Simulation summary

Within HSE06 ΔSCF, an O atom (bonded to 2 Al at 1.78 to 1.81 Å and 1 Zn at 2.20 Å; 4.1 Å from the defect's centre; 0.6 Å into the amorphous Al2O3 from the interface) at an O vacancy with 2 N in place of 2 O beside it (charge +3; spin moment 1 μB; 1.3 Å into the amorphous Al2O3 from the interface) in a stack of amorphous Al2O3 on amorphous InGaZn4O7 (remark: atoms' shifts narrowly missed their lab check; one small model of the interface; the mean of any spin-split line; includes a wider rearrangement of the stack; atoms move off their sites) is found to have an O 1s core-electron binding energy shift (ΔCEBE), zeroed at the interior average of the amorphous Al2O3 film without the defect of 0.48 eV.
Within PBEsol ΔSCF on r2SCAN+rVV10 geometries, an O atom (in C5HCuF6O2; bonded to C and Cu; one of 2 alike) of the adsorbed product of the step Si-H* + Cu(hfac)2 → Si-Cu(hfac)* + Hhfac on Si(100)-(2×1) with the dangling bond of every dimer atom saturated by one H (0.85 nm⁻² coverage) (remark: not checked against measurements; the product may have lower forms; less sure, as electrons probably drifted into a level that the hole pulls down) is found to have a XPS chemical shift of O 1s vs. O bonded to 2 H in H2O(g) of -3.53 eV.
Within r2SCAN ΔSCF on HSE06 geometries, an O atom (bonded to 1 Si at 1.60 Å and 1 Hf at 2.05 Å with an angle of 99°; 4.5 Å from the defect's centre; 0.9 Å into the amorphous SiO2 from the interface) at an O vacancy (charge -2; 0.4 Å into the orthorhombic Hf0.5Zr0.5O2 from the interface) in a stack of interface model of orthorhombic Hf0.5Zr0.5O2(100) on a-SiO2 (remark: atoms' shifts narrowly missed their lab check; one small model of the interface; the alloy is an ordered stand-in) is found to have a XPS binding-energy shift of O 1s from the same atom's defect-free value of -0.57 eV.
Within LAK ΔSCF on r2SCAN geometries, an O atom (neighbours Ga at 1.86 Å (which has 4 O), Zn at 1.93 Å (4 O), Zn at 1.95 Å (4 O)) in Ga-Zn-O in the amorphous phase (Ga:Zn at. ratio 1:2) (quenched structure 4, no defects) (remark: not checked against measurements; a learned potential made the glass) is found to have an O 1s binding energy relative to the average for oxygen in the defect-free film of -0.13 eV.